Computed values

crystal  space group  system  functional  ε∞ (AMSET input)
ZnAlPS  R3m, No. 160  -  perturbation theory (r²SCAN)  6.3
Mg2SeS  Pna2_1, No. 33  temperature: 600, bands: hse06, carriers: electrons, doping: 19  perturbation theory (r²SCAN)  4.0
CuCd2AlSe2S2  Cm, No. 8  -  perturbation theory (r²SCAN)  6.0
CdAlAsSe  R3m  -  perturbation theory (r²SCAN)  7.4
SiTeS  P2_1/c, No. 14  -  perturbation theory (r²SCAN)  5.1
Be2SnGeAs4  I-4, No. 82  -  perturbation theory (r²SCAN)  11.4
AgZn2AlTe4  I-42m, No. 121  -  perturbation theory (r²SCAN)  7.8
Ag2SiTe2Se  Cmc2_1, No. 36  temperature: 300, bands: hse06, carriers: holes, doping: 19  perturbation theory (r²SCAN)  9.7
AgZn2GaS4  I-42m, No. 121  -  perturbation theory (r²SCAN)  5.8
RhSbTe  P213  -  perturbation theory (r²SCAN)  23.2
InSiSe3  P-31m, No. 162  -  perturbation theory (r²SCAN)  7.7
SrBi2O6  P-31m, No. 162  -  perturbation theory (r²SCAN)  4.1